Calculated properties

r2SCAN+D3(BJ) predicts that a neutral N vacancy in HfZrN2 (Pmmn) (32-atom cell) has a DOS near EF (about ±0.4 eV) of 0.289 states/eV per atom.
r²SCAN predicts that a neutral Si vacancy in La2CuSi (R3m) (32-atom cell) has a DOS near EF (about ±0.4 eV) of 0.822 states/eV per atom.
LDA (VWN) gives Co3Ni8 (C2/m) a DOS near EF (about ±0.4 eV) of 1.325 states/eV per atom, a spin polarisation of the electronic states near the Fermi level of -63.92 % and a highest spin magnetic moment among all atomic sites of 1.673 Bohr magnetons.
r²SCAN gives tellurium-site chlorine (site 2 of 2) in Y8As3Te4S (#166) (x_Cl = 25%) a DOS near EF (about ±0.4 eV) of 0.381 states/eV per atom.
HSE predicts that Co3CuNi intermetallic (#8) (remark: doubtful: the cell isn't fully relaxed) has a DOS near EF (about ±0.4 eV) of 0.338 states/eV per atom, a spin polarisation of the electronic states near the Fermi level of -35.92 %, a highest spin magnetic moment among all atomic sites of 2.221 Bohr magnetons and an alloy formation enthalpy from the I4/m parent compounds Co4Ni and Cu4Ni of 28.35 meV per atom.
r²SCAN gives a neutral Mn vacancy (site 1 of 3) in Mn5FeCo6 (Cmmm) (36-atom cell) a DOS near EF (about ±0.4 eV) of 0.698 states/eV per atom, a spin polarisation of the electronic states near the Fermi level of 27.68 %, a total magnetic moment per cell of 81.53 Bohr magnetons and a highest spin magnetic moment among all atomic sites of 3.292 Bohr magnetons.
HSE gives Sr substituting for La in LaZnAl2Si (I4mm) (1 in 9) a DOS near EF (about ±0.4 eV) of 0.371 states/eV per atom.
AM05 predicts that Mn substituting for Co (site 2 of 3) in RuCo5Cu2 (P-6m2) (20% Mn) (remark: doubtful) has a DOS near EF (about ±0.4 eV) of 1.182 states/eV per atom, a spin polarisation of the electronic states near the Fermi level of -13.86 %, a total magnetic moment per cell of 4.428 Bohr magnetons and a highest spin magnetic moment among all atomic sites of 1.506 Bohr magnetons.
r²SCAN predicts that a neutral Nb-on-W antisite in NbW2Mo5 (I4/mmm) (32-atom cell) has a DOS near EF (about ±0.4 eV) of 0.460 states/eV per atom.
mBEEF gives molybdenum-site niobium in molybdenum gallium silicide Mo6GaSi (#200) (1 in every 24 substituted) a DOS near EF (about ±0.4 eV) of 0.450 states/eV per atom.
WC gives Ta4ZnC2P (#187) a DOS near EF (about ±0.4 eV) of 0.309 states/eV per atom.
r2SCAN+rVV10 predicts that the platinum nickel palladium sulfide Pt2NiPdS8 (#2) has a DOS near EF (about ±0.4 eV) of 0.243 states/eV per atom and an alloy formation enthalpy from the C2/m parent compounds PtNiS4 and PtPdS4 of 2.097 meV per atom.
HISS predicts that Cu2GeS3 (#8) has a DOS near EF (about ±0.4 eV) of 0.002 states/eV per atom.
r²SCAN predicts that Mn3FeS6 (R-3) has a DOS near EF (about ±0.4 eV) of 0.610 states/eV per atom, a spin polarisation of the electronic states near the Fermi level of 26.92 % and a highest spin magnetic moment among all atomic sites of 4.009 Bohr magnetons.
HISS predicts that a neutral vacancy on the lanthanum sublattice (next to 2 Pt, 1 Rh and 3 Te) in lanthanum rhodium platinum telluride La4RhPtTe2 (#10) (calculated in a cell of 32 atoms) has a DOS near EF (about ±0.4 eV) of 0.502 states/eV per atom.
GGA-PBEsol predicts that BaSr3RhAu (Pmm2) has a DOS near EF (about ±0.4 eV) of 0.502 states/eV per atom.